Simulation summary

r2SCAN run on Si (Fd-3m), cleavage through a sheet of Be on Si sites in the (111) plane, 1.95 Be per nm² or 1 per 4 primitive cells of the plane, neutral cell, cut between atomic planes 2.36 Å apart, with Be on the relaxed surface after cleaving (remark: may depend on the slab's thickness; may be a surface state) finished: ionization energy from the highest occupied level of the Be-containing surface = 5.00 eV